First-principles data

## amorphous In-Ga oxide (In:Ga = 1:2), O atom (bonded to 3 Ga; 3.73 Å from the defect) at interstitial H (charge -1; as H on metal; nearest metals Ga at 1.5 Å, In at 2.7 Å, Ga at 2.8 Å, Ga at 3.5 Å and Ga at 3.6 Å)
r2SCAN meta-GGA results
remark: not checked against measurements; a learned potential made the glass; usually not the lowest form at this charge; includes a lasting rearrangement of the glass; without the cell's charged background, about 0.2 eV higher per unit of positive charge; with the core hole its sign may differ
initial-state O 1s binding-energy shift (relative to its element's mean in the defect-free film): 0.22 eV
initial-state O 1s binding-energy shift (relative to the same atom without the defect): 0.01 eV

## In-Ga-Zn oxide (amorphous, 1:4:1 metal atomic ratio), O atom (bonded to 1 In and 2 Ga; 3.40 Å from the defect) at interstitial H (charge +1; as a hydroxyl; nearest metals Ga at 2.4 Å, In at 2.8 Å, Ga at 2.8 Å, Ga at 3.0 Å and In at 3.1 Å)
r2SCAN meta-GGA results
remark: not checked against measurements; a learned potential made the glass; without the cell's charged background, about 0.2 eV higher per unit of positive charge; with the core hole its sign may differ
initial-state O 1s binding-energy shift (relative to its element's mean in the defect-free film): 0.22 eV
initial-state O 1s binding-energy shift (relative to the same atom without the defect): 0.12 eV

## amorphous In-Zn-O with In:Zn = 2:1, O atom (bonded to 4 In; 3.50 Å from the defect) at an O vacancy holding one H (charge -1; as H on metal; the missing O was bonded to 2 In and 1 Zn; nearest metals In at 1.4 Å, In at 2.0 Å, Zn at 3.1 Å, Zn at 3.2 Å and In at 3.7 Å)
r2SCAN meta-GGA results
remark: not checked against measurements; a learned potential made the glass; metals trap two of the electrons, and in HSE06 such forms are almost never as stable as charge +1; includes a lasting rearrangement of the glass; without the cell's charged background, about 0.2 eV higher per unit of positive charge; with the core hole its sign may differ
initial-state O 1s binding-energy shift (relative to its element's mean in the defect-free film): 0.10 eV
initial-state O 1s binding-energy shift (relative to the same atom without the defect): -0.24 eV

## amorphous In-Ga-O with In:Ga = 1:5, O atom (bonded to 3 Ga; 3.52 Å from the defect) at interstitial H (charge -1; as a hydroxyl; nearest metals Ga at 2.3 Å, Ga at 2.8 Å, Ga at 2.8 Å, Ga at 2.8 Å and Ga at 3.2 Å)
r2SCAN meta-GGA results
remark: not checked against measurements; a learned potential made the glass; the structure isn't a minimum in HSE06; metals trap two of the electrons, and in HSE06 such forms are almost never as stable as charge +1; without the cell's charged background, about 0.2 eV higher per unit of positive charge; with the core hole its sign may differ
initial-state O 1s binding-energy shift (relative to its element's mean in the defect-free film): -0.36 eV
initial-state O 1s binding-energy shift (relative to the same atom without the defect): -0.39 eV